DFT-r2SCAN gives an Ag-on-Cu substitution (next to 3 Co and 9 Cu) in CoNi4Cu3 (P3m1, no. 156) (16.7% Ag-doped) an electronic density of states near the Fermi level (within about 0.4 eV) of 0.891 states/eV per atom, a near-EF spin polarization of -65.16 % and a largest local spin magnetic moment μ_spin of 1.970 μ_B.
SCAN+rVV10 predicts that Ti2Ta2Pt4Al3Cu5 (Fmm2, no. 42) has an electronic density of states near the Fermi level (within about 0.4 eV) of 0.456 states/eV per atom.